First-principles data

| formula | symmetry | case | method | remark | formation energy E_f [eV] |
|---|---|---|---|---|---|
| ordered In0.8Ga0.2N | No. 160 | neutral F in an interstitial position, 30-atom cell, from the pure elements | DFT-r2SCAN | - | -1.54 |
| AlB3N4 | No. 215 | neutral N self-interstitial, 32-atom cell, from the pure elements | N12 | - | 5.58 |
| ordered In0.75Al0.25N | No. 6 | neutral Al vacancy (site 1 of 2), 32-atom cell, from the pure elements | DFT (LDA) | doubtful: it includes the strain energy of another functional's geometry | 9.31 |
| Zr8C3N2 | No. 12 | neutral O in an interstitial position, 26-atom cell, from the pure elements | GAM | doubtful: it includes the strain energy of another functional's geometry | -4.51 |
| Ti4TaV3Si8 | No. 25 | neutral vanadium-on-Ti antisite (site 4 of 4), 32-atom cell, from the pure elements | DFT-PBEsol | - | 0.47 |
| LaY14Zr | No. 123 | neutral Y vacancy (site 5 of 5), 32-atom cell, from the pure elements | DFT (LDA) | doubtful: it includes the strain energy of another functional's geometry | 2.29 |
| In5GaAs3Sb3 | No. 8 | neutral Sb vacancy (next to 4 In), 36-atom cell, from the pure elements | BEEF-vdW | doubtful: it includes the strain energy of another functional's geometry | 1.28 |
| beta-LiFePO4 | - | neutral O vacancy (3-fold site), 28-atom cell, from the pure elements | DFT-PBEsol | - | 4.39 |
| Ag9Al2Sn | P4/mmm | neutral Sn-on-Al antisite, 24-atom cell, from the pure elements | PET-OMAD-S (machine-learned potential) | - | 0.34 |
| Tl2SeBr6 | No. 87 | neutral Se-on-Br antisite (site 1 of 2), 36-atom cell, from the pure elements | WC | doubtful: it includes the strain energy of another functional's geometry | 2.19 |
| Ta5GaSi2 | No. 140 | neutral Ga vacancy, 32-atom cell, from the pure elements | optB88-vdW | doubtful: it includes the strain energy of another functional's geometry | 3.83 |
| W2GaSi3 | P4mm | neutral Ga vacancy, 24-atom cell, from the pure elements | DFT-r2SCAN | - | 2.91 |
| Ba2Au3Sn4As | No. 115 | neutral Sn vacancy (site 2 of 3), 30-atom cell, from the pure elements | PET-OMAD-S (machine-learned potential) | - | 1.22 |
| ordered Ge0.2Si0.8 | No. 119 | neutral Si vacancy (site 1 of 5), 50-atom cell, Si-rich | PET-OMat-S (machine-learned potential) | doubtful: a label or description may not fit the structure that was computed | 3.14 |
| In2AlN3 | No. 186 | neutral N vacancy (next to 3 Al and 1 In), 48-atom cell, from the pure elements | DFT-PBEsol | - | 3.38 |
| Cs4Sb2O5 | No. 8 | neutral O vacancy (3-fold site), 44-atom cell, from the pure elements | MACE-MPA-0 (machine-learned potential) | - | 3.48 |
| laitakarite (Bi4Se2S) | - | neutral B in an interstitial position, 28-atom cell, from the pure elements | SevenNet-0 (machine-learned potential) | doubtful: it includes the strain energy of another functional's geometry | 1.77 |
| Fe4PdNi7 | P-1 | neutral Fe vacancy (next to 3 Fe and 9 Ni), 24-atom cell, from the pure elements | vdW-DF-cx | doubtful: it includes the strain energy of another functional's geometry | 2.05 |
| TaRu3Si2 | No. 123 | neutral C in an interstitial position, 24-atom cell, from the pure elements | DFT-HSE06 | doubtful: it includes the strain energy of another functional's geometry | -0.93 |
| PbSi5Ge6 | No. 156 | neutral Ge vacancy (site 2 of 6), 36-atom cell, from the pure elements | MACE-MPA-0 (machine-learned potential) | doubtful: the cell's symmetry or starting geometry may have kept it from a lower structure | -0.24 |
| Ti2CoNi2Si4 | No. 156 | neutral Ni vacancy (next to 5 Si and 3 Ti), 36-atom cell, from the pure elements | DFT-HSE06 | doubtful: it includes the strain energy of another functional's geometry | 2.30 |
| E-phase TiNiSi | - | neutral Ni-on-Ti antisite, 24-atom cell, from the pure elements | DFT-PBEsol | - | 1.97 |
| MgFeCr3AlO8 | No. 160 | neutral Cr vacancy, 28-atom cell, from the pure elements | DFT-r2SCAN | not the ground state; doubtful: the run may have ended in a false, metastable or unconverged electronic or spin state | 4.34 |
| ordered ZrCuGe0.5Si0.5As | No. 115 | neutral As-on-Cu antisite (site 2 of 2), 32-atom cell, from the pure elements | SevenNet-0 (machine-learned potential) | - | 1.61 |